Computed values

[HSE] 3R-copper indium oxide(11-20) slab, 5.0 Å film: electron affinity = 3.88 eV
[r²SCAN] TiGeO4(010) slab (Cmmm), 9.6 Å film: electron affinity = 6.58 eV
[optB88-vdW] Bi3SbSeTe5 (Cm), freestanding sheet, 3 layers (remark: doubtful): electron affinity = 4.38 eV
[HSE06@PBE] vacancy-ordered double perovskite cesium hexabromostannate(111) slab, 12.5 Å film: electron affinity = 4.46 eV
[HSE] AlN (aluminum nitride) (F-43m), (110) surface, 9.3 Å film: electron affinity = 2.59 eV [measured: AlN (P63mc): electron affinity = 1.9 eV]
[GGA-PBE] CrAuO2(11-20) slab (R-3m), 7.6 Å film: electron affinity = 4.30 eV
[r²SCAN] rhombohedral antimony triiodide, freestanding sheet, 1 layer: electron affinity = 3.86 eV
[GGA-PBE] Al2InBSb4(11-20) slab (R3m), 8.4 Å film: electron affinity = 4.03 eV
[GGA-PBE] Ge2SSe (Pmc21), freestanding sheet, 3 layers (remark: doubtful): electron affinity = 3.46 eV
[GGA-PBE] ScInN2 (R-3m), (11-20) surface, 9.8 Å film: electron affinity = 3.73 eV
[DFT-LDA] HfGeTe4(110) slab (Cmc21), 11.5 Å film: electron affinity = 4.44 eV
[GGA-PBEsol] LiSbTe2(100) slab (P-421m), 7.3 Å film: electron affinity = 4.25 eV